ordered SrHf0.5Ti0.5O3 (P4/m) by MACE-MPA-0 (machine-learned potential) → elastic stiffness coefficient c44 99.39 GPa, Poisson's ratio from the Hill-averaged bulk and shear moduli 0.243, longitudinal sound speed in the polycrystalline material 6.864 km/s, polycrystalline transverse sound velocity 4.000 km/s, Debye temperature from elastic wave velocities 560.4 K
Al3As2Sb (P3m1) by PET-OMat-S (machine-learned potential) (remark: without LO-TO splitting) → highest phonon wavenumber at q = 0 (without LO–TO splitting) 356 cm-1